DFT results

| compound | symmetry | method | remark | result |
|---|---|---|---|---|
| DyAl3C3 (dysprosium aluminum carbide) | P6_3/mmc, No. 194 | HSE06 | 4f levels left out | theoretical band-gap energy 0.48 eV |
| Y-Cu compound Y5Cu3 | P-1, No. 2 | r²SCAN | - | free-carrier plasma frequency 1.51 eV; rms electron group velocity at E_F 1.49 ×10⁵ m/s; product of resistivity and mean free path 35.1 ×10⁻¹⁶ Ω m²; lowest Drude plasma frequency 1.36 eV; maximum plasma frequency 1.68 eV; ρλ product along the best axis 29.2 ×10⁻¹⁶ Ω m² |
| CsMnCmSe3 | Cmcm, No. 63 | r²SCAN+rVV10 | - | valence-band separation E_v1 − E_v2 within the VBM spin channel 0.00 eV |
| V2Co3B2 | Cmmm | r²SCAN | - | optical dielectric constant (real part, 633 nm) 3.7; absorptive part ε_2 of the complex permittivity for 633 nm light 29 |
| ErAcNpO6 (erbium actinium neptunium oxide) | P-31c, No. 163 | r²SCAN | - | valence-band separation E_v1 − E_v2 within the VBM spin channel 0.00 eV; separation of the valence-band edges of the two spin channels 0.70 eV |
| Ba5Mg18Si13 (barium magnesium silicide) | P-62m, No. 189 | r²SCAN | metallic, and in good metals electrons carry most of the heat | bulk modulus divided by modulus of rigidity 1.31; longitudinal speed of sound 5.96 km s⁻¹; transverse wave speed c_T 3.67 km s⁻¹; average elastic wave velocity v_m 4.05 km s⁻¹; θ_Debye 425 K; minimum lattice thermal conductivity 0.92 W/m·K |
| C12H8B2Br2O2 | P2_1/c, No. 14 | r²SCAN+rVV10 | - | abs(C_Q) for O 6.25 MHz; highest ν_NQR(O) 1.87 MHz; principal EFG component V_zz at the Br site 68.9 ×10²¹ V/m²; η of the EFG at Br 0.07; abs(C_Q) for Br 514 MHz; highest ν_NQR(Br) 257 MHz |
| Yb-Ga compound YbGa | Pm-3m, No. 221 | r²SCAN | - | L* 78; a* coordinate in CIELAB color space -1; CIELAB b* -7; chroma (C*_ab) 7 |